monoclinic TlNaCsBr₃ [#11] by r²SCAN+rVV10 => energy above the hull (EAH) 60 meV/atom, crystal binding energy relative to isolated atoms 3.00 eV atom⁻¹, density 4.72 g/cm³, formation energy with SOC -1.515 eV atom⁻¹
orthorhombic HgAg₂F₄ [#74] by HSE06 => calculated direct gap E_g^dir 1.83 eV, calculated SOC-corrected band gap 1.76 eV, calculated minimum direct band gap with spin-orbit coupling 1.78 eV